{"formula": "free-standing (001) slab of tetragonal (P42/nmc) HfO₂ with 6 cation layers", "case": "indexed on a 3.6 × 3.6 × 5.2 Å cell, with 2 H2O taken up on each face per 25 Å² cell", "xc": "HSE06 on r2SCAN+rVV10 geometries", "remark": "not checked against measurements", "energy of the crystal that it was cut from relative to the bulk monoclinic (P21/c) phase [meV per cation]": 154.7}
{"formula": "unsupported 6-cation-layer (001) slab cleaved from ferroelectric o-Hf₀.₅Zr₀.₅O₂ (Pca21)", "case": "polar axis c, Hf and Zr in alternate planes, with 1 × (O replaced by 2 F) on each face per 26 Å² cell, faces named by its polarization as cut", "xc": "HSE06 on r2SCAN+rVV10 geometries", "remark": "not checked against measurements", "energy of the crystal that it was cut from relative to the bulk monoclinic (P21/c) phase [meV per cation]": 67.1}
{"formula": "unsupported 8-cation-layer (101) slab cleaved from ferroelectric o-ZrO₂ (Pca21)", "case": "polar axis c, with 1 NH3 taken up on each face per 37 Å² cell", "xc": "one-shot HSE06 on r2SCAN+rVV10 orbitals and geometries", "remark": "not checked against measurements", "energy of the crystal that it was cut from relative to the bulk monoclinic (P21/c) phase [meV per cation]": 62.4}